CdZn2In2O6 in R3m
functional: SevenNet-0 (machine-learned potential)
Hill shear modulus: 34.86 GPa
Hill-averaged Young's modulus: 95.82 GPa
second-order elastic constant C11: 185.5 GPa
second-order elastic constant C12: 123.0 GPa
second-order elastic constant C13: 84.96 GPa
second-order elastic constant C33: 189.1 GPa

monoclinic LaO2 in No. 12
functional: HSE06+BSE
remark: doubtful
binding energy of the lowest zero-momentum exciton: 1.926 eV
energy of the first bright exciton: 3.649 eV
refractive index at 589 nm including excitonic effects: 2.075

SnSi7 in P-4m2, +1% biaxial strain in the (001) plane
functional: rVV10
atomic volume: 22.7 Å3/atom

tetragonal KH4WNS4 in No. 82
functional: HSE06+D3
remark: without LO-TO splitting
highest phonon wavenumber at q = 0 (without LO–TO splitting): 3267 cm⁻¹

Na2S3 in Fdd2
functional: r²SCAN
m_h* (harmonic average over directions): 2.272 m₀

SnGe in P-6m2
functional: PET-OMat-S (machine-learned potential)
atomic volume: 30.3 Å3/atom

antiperovskite Ca3AuN
functional: MACE-MPA-0 (machine-learned potential)
remark: without LO-TO splitting
highest phonon wavenumber at q = 0 (without LO–TO splitting): 282 cm⁻¹

rhombohedral KAgF2 in No. 166
functional: r²SCAN
calculated bandgap: 2.89 eV

trigonal InGa5As5Sb in No. 156
functional: GFN1-xTB (tight binding)
Hill shear modulus: 24.78 GPa
Hill-averaged Young's modulus: 65.14 GPa
second-order elastic constant C11: 92.10 GPa
second-order elastic constant C12: 44.44 GPa
second-order elastic constant C13: 32.99 GPa
second-order elastic constant C33: 122.6 GPa

rhombohedral TaWMoAs3 in No. 146, keeping the TaWMoP3 lattice
functional: r²SCAN
ρλ product along [001]: 8.659 10⁻¹⁶ Ω m²

orthorhombic Sr2CdSb2 in No. 36
functional: AM05
atomic volume: 33.0 Å3/atom

orthorhombic LuScTe2BrCl in No. 25, (001)-plane biaxial strain: +3%
functional: r2SCAN+rVV10
atomic volume: 32.7 Å3/atom

monoclinic Ag2AlGaSe2Te2 in No. 5
functional: r²SCAN
atomic volume: 27.6 Å3/atom

orthorhombic zirconium molybdate, (001) biaxial strain, ε_∥ = +1.6%, ε_⊥ = 0
functional: r²SCAN
softest optical mode frequency at q = 0 (negative if unstable): 41.22 cm⁻¹
⟨ε_∞⟩: 3.381
directionally averaged long-wavelength refractive index: 1.839

tetragonal Fr2NaGaCl5F in No. 107, sheared by +5.4% between the [110] and [001] axes
functional: r2SCAN+D3(BJ)-ATM
strain energy per atom: 4.570 meV atom⁻¹
shear stress: 1.032 GPa

trigonal InGa2Al3Sb6 in No. 156, (11-20) biaxial strain, ε_∥ = +2%, ε_⊥ = 0
functional: r2SCAN+SOC
strain energy per atom: 9.231 meV atom⁻¹
average in-plane stress (σ_xx + σ_yy)/2 (tensile > 0): 2.325 GPa